Computed values

| crystal | space group | case | theory | remark | result |
|---|---|---|---|---|---|
| AlCl adlayer on Al-terminated Al3Ta(110) | - | surface cell area 1.4 nm² | r2SCAN+rVV10//rev-vdW-DF2 | not checked against measurements | mean adsorption energy per adsorbate (negative if bound) (4.3 per nm²) -2.36 eV; mean adsorption energy per adsorbate (negative if bound) (5.7 per nm²) -2.37 eV; mean adsorption energy per adsorbate (negative if bound) (8.6 per nm²) -2.35 eV; mean adsorption energy per adsorbate (negative if bound) (10.0 per nm²) -2.22 eV; mean adsorption energy per adsorbate (negative if bound) (12.9 per nm²) -1.81 eV |
| a free-standing (011) film of 8 cation layers cut from polar orthorhombic (Pca21) ZrO2 | - | polar axis c, with 4 H2O taken up on each face and 1 × (H⁺ taken off on the positive face and H⁺ added on the negative face) per 38 Å² cell | PBEsol on r2SCAN+rVV10 geometries | not checked against measurements | surface energy (mean of both faces, relative to the crystal and free H2O at 0 K) -0.53 J/m2; energy relative to the bulk monoclinic (P21/c) phase and free H2O at 0 K -103.5 meV per cation; energy of the crystal that it was cut from relative to the bulk monoclinic (P21/c) phase 52.3 meV per cation |
| methylated amorphous SiO2 with 2.8 × 10¹⁴ Si-CH3/cm² and 1.4 × 10¹⁴ OH/cm² (SiOCH model) | - | reaction [CH3O3S]* + Ru(EtCp)2 → EtCp* + [CH3O3S]Ru(EtCp) (Ru(EtCp)2 = bis(ethylcyclopentadienyl)ruthenium) at a full inhibitor layer of methanesulfonic acid (bound by MeSO3H + OH* → CH3SO3* + H2O; 0.7 per nm²), 1.45 nm² supercell | rev-vdW-DF2//r2SCAN+rVV10 | not checked against measurements; one patch of a glass that a learned potential made; the slab may have a lower form | reaction energy (from the separated reactants to the adsorbed products) 1.97 eV; reaction energy (from the separated reactants to the separated products) 2.43 eV |
| alpha-Si3N4 | P31c | Ce on Si's site, on the 6c site with 4 N neighbours at a mean 1.74 Å | DD-RSH-CAM | less sure for a partly filled d or f shell; the carriers may be the host's own; a charge may not be stable; not checked against measurements | transition level above valence band (+2/0) 0.82 eV; transition level below conduction band (+2/0) 6.43 eV |
| bare W(110) surface relative to amorphous SiO2 with 4.1 OH nm⁻² | - | initial uptake of HfCl4 after the inhibitor HCOOH (100 Pa; a layer with a one-molecule gap in each cell wherever it stays), at 10 Pa precursor | transition-state theory on optB88-vdW//r2SCAN+rVV10 (no better than guessing on published processes) | r2SCAN+rVV10 missed its lab check on sticking probabilities; first steps on ideal surfaces, not a film's selectivity; one patch of a glass that a learned potential made; the limits are for a further step that takes 1 s or no time; the slab has a lower form; this approach missed its lab check on selectivity; uptake on SiO2 may be too low; uptake on W(110) is rough | lower limit of log10 of the uptake rate on W(110) over that on SiO2 (250 °C) -11.2; upper limit of log10 of the uptake rate on W(110) over that on SiO2 (250 °C) 0.2 |
| stepped 4H-SiC(0001) surface with bilayer steps, H-terminated except at the reaction site | - | reaction SiH3* → SiH2* + H* (decomposition of an adsorbed fragment; the group's H moves to a surface C atom that is two bonds from its site) at two neighbouring atoms of a step's edge (C-SiH3 and bare C), 2.62 nm² surface cell | rev-vdW-DF2//r2SCAN+rVV10 | not checked against measurements | reaction energy -0.78 eV |
| bilayer of WSSe (S-W-Se from the bottom) on MoSe2 in AbA AcA stacking | - | stacking order: bottom → top, anions: uppercase, in-plane lattices: strained to match | r2SCAN+rVV10 | not checked against measurements | energy relative to AbA BaB stacking 71.08 meV per unit cell; interlayer spacing between the facing atomic planes 3.770 Å; electrostatic potential step (vacuum above minus below) 680.9 mV |
| AlHI adsorbed on the Al/Ni-terminated NiAl(110) surface | - | - | rev-vdW-DF2 | - | net Bader charge on the adsorbate 0.45 e; work function change on adsorption (one adsorbate per 0.94 nm²) 0.16 eV; highest harmonic wavenumber of the adsorbate 1616 cm-1 |
| SiMe3(NEt2) adsorbed on amorphous HfO2 with 6.7 OH per nm² | - | undissociated, 0.84 molecules/nm² | r2SCAN+rVV10 | not checked against measurements; one small patch, and a learned potential made the glass | adsorption energy (negative if bound) -1.11 eV |
| a 3-atom Ta cluster on monolayer h-BN | - | lowest form found, unreacted with the surface | GGA-PBEsol | the same calculation in r2SCAN+rVV10 missed its lab check | binding energy per atom against isolated adatoms (positive if bound) 4.18 eV; energy to detach one atom as an isolated adatom 7.36 eV; energy per atom relative to the bulk metal 3.79 eV; binding energy per atom against free atoms (positive if bound) 5.14 eV |
| gas-phase dissociative ionization e⁻ + MoCp2(OMe) → MoCp(OMe) + Cp⁺ + 2 e⁻ | - | - | r2SCAN-D4//ωB97X-D3(BJ) | not checked against measurements | thermochemical threshold energy at 0 K 11.30 eV |
| K2SrIn7 | Cmcm | r2SCAN structure, axes a < b < c | PBEsol + Boltzmann transport with a constant mean free path | the same calculation in r2SCAN missed its lab check | apparent carrier density from the size of the mean Hall coefficient at 295 K 1.46 ×10²² cm⁻³; Hall mobility at 295 K per nm of mean free path 1.09 cm²/(V s) |
| InGaZnO4 with an amorphous structure | - | O atom (bonded to 1 In, 1 Ga and 2 Zn; 3.47 Å from the defect) at interstitial H (charge +1; as a hydroxyl; nearest metals Zn at 2.3 Å, In at 2.5 Å, Zn at 2.6 Å, Ga at 2.6 Å and Zn at 2.8 Å) | HSE06 on r2SCAN geometries | such values missed their lab check; a learned potential made the glass | quadrupole coupling C_Q of ¹⁷O 3.87 MHz |
| initially bare Si(100), with buckled dimers (p(2×2)), after adsorbing 16.9 F per nm² | - | 1.18 nm² cell | r2SCAN+rVV10 | a rebuilt layer, which a real surface needn't reach | mean Bader charge before the modification (surface Si bonded to 2 F of the added atoms) -0.01 e; mean Bader charge after the modification (surface Si bonded to 2 F of the added atoms) 1.54 e; mean length of the intact back bonds to Si before the modification (surface Si bonded to 2 F of the added atoms) 2.358 Å; mean length of the intact back bonds to Si after the modification (surface Si bonded to 2 F of the added atoms) 2.327 Å |
| gas-phase dissociative electron attachment e⁻ + VCp → V + Cp⁻ | - | - | r2SCAN-D4//ωB97X-D3(BJ) | not checked against measurements; a ground state's spin is unsure | thermochemical threshold energy at 0 K 2.32 eV |
| CO2 on F/Ir(111) at an F precoverage of 13.6 atoms/nm² | - | surface cell area 1.03 nm² | RPBE//rev-vdW-DF2 | the same calculation in rev-vdW-DF2 missed its lab check on clean surfaces; it binds differently on the clean surface | change in adsorption energy from the clean surface (positive if weaker) -0.03 eV |
| sinoite (Si2N2O) | - | complex of Si-site Al and an O vacancy, charge -1, atom: Si with 3 N at 1.78 to 1.79 Å, 1.4 Å from the defect | PBEsol ΔSCF on r2SCAN geometries | such values missed their lab check; the frozen core may make Si's shifts 10 to 20% too large | core-level Si 2p binding-energy shift (relative to the perfect crystal) -1.50 eV |
| C-type Dy2O3 | - | Dy-site Ge, Wyckoff 8a site with 6 O neighbours, mean distance 2.28 Å, chemical potentials set to the elemental phases | HSE | the guest's 4f shell is frozen; not checked against measurements | formation energy with Fermi level in mid gap 5.67 eV; most stable charge with Fermi level in mid gap 1 e; formation energy with Fermi level at valence band top (charge +1) 2.93 eV; formation energy with Fermi level at valence band top (charge -1) 10.50 eV |
| protonolysis reaction SiHCl3(g) + CH3OH(g) → SiCl3OCH3(g) + H2(g) | - | - | transition-state theory with Eckart tunneling on CCSD(T)//ωB97X-D3(BJ) | the same calculation in ωB97M-V missed its lab check on rates | log10 of the rate constant in cm³ molecule⁻¹ s⁻¹ (100 °C, high-pressure limit) -31.3; log10 of the rate constant in cm³ molecule⁻¹ s⁻¹ (200 °C, high-pressure limit) -27.8; log10 of the rate constant in cm³ molecule⁻¹ s⁻¹ (300 °C, high-pressure limit) -25.5; log10 of the rate constant in cm³ molecule⁻¹ s⁻¹ (400 °C, high-pressure limit) -23.8 |
| AlH3Cl/Ru(0001) | - | - | optB88-vdW//rev-vdW-DF2 | the same calculation in rev-vdW-DF2 missed its lab check | formation energy (against Al(s), HCl(g) and H2(g)) -4.40 eV |
| Ag at the Σ5 (310)[001] symmetric tilt grain boundary in fcc Cu | - | substituting on the most open Cu site, one solute atom per 0.81 nm² | r²SCAN | this method missed its lab check | segregation energy from a substitutional site in bulk Cu (negative if bound) -0.79 eV |
| gas-phase reaction AsEt3 → AsEt2 + Et | - | - | ωB97M(2)//PBE0-D3(BJ) | - | bond dissociation enthalpy at 298 K 268.8 kJ/mol |
| non-crystalline In–Ga–Zn oxide with [In]:[Ga]:[Zn] = 4:2:3 | - | O atom (bonded to 1 In and 2 Zn; to 1 In and 3 Zn without the defect; 2.92 Å from the defect) at an O vacancy holding one H (charge +1; as H on metal; the missing O was bonded to 3 In and 1 Zn; nearest metals In at 2.1 Å, In at 2.3 Å, Zn at 2.3 Å, In at 2.4 Å and Zn at 3.2 Å) | r²SCAN | not checked against measurements; a learned potential made the glass; without the cell's charged background, about 0.2 eV higher per unit of positive charge; with the core hole its sign may differ | initial-state O 1s binding-energy shift (relative to its element's mean in the defect-free film) -0.46 eV; initial-state O 1s binding-energy shift (relative to the same atom without the defect) 0.08 eV |
| CH3C* → CH3* + C* on Si-terminated CoSi2(111) | - | - | harmonic transition-state theory on rev-vdW-DF2 | this method missed its lab check on barriers; the surface itself rearranges | log10 of the forward rate constant in s⁻¹ (200 °C) -8.3; log10 of the forward rate constant in s⁻¹ (300 °C) -4.7; log10 of the forward rate constant in s⁻¹ (400 °C) -2.1; log10 of the backward rate constant in s⁻¹ (300 °C, per site at unit coverages) 0.1 |